{"formula": "initially bare amorphous HfO2, then with 0.8 HCl per nm² added", "case": "recoil ejection of HfCl from the surface, single trajectory, 25.37 eV kick to the whole HfCl group along the outward normal (5 Hf-O surface bonds, Hf 2.21 Å below the topmost atom), 1.19 nm² cell at 0 K, fragment taken as the kicked atoms with the ligands they carried, less any lost on the way", "xc": "r2SCAN molecular dynamics", "remark": "may be off, as the trajectory didn't conserve energy well; a learned potential made the glass", "upward displacement of the departing fragment at t = 98.8 fs [Å]": 3.50, "upward displacement of the departing fragment at t = 118.3 fs [Å]": 4.01, "upward displacement of the departing fragment at t = 140.8 fs [Å]": 4.52, "upward displacement of the departing fragment at t = 163.3 fs [Å]": 5.01, "upward displacement of the departing fragment at t = 188.8 fs [Å]": 5.52, "upward displacement of the departing fragment at t = 214.3 fs [Å]": 6.01}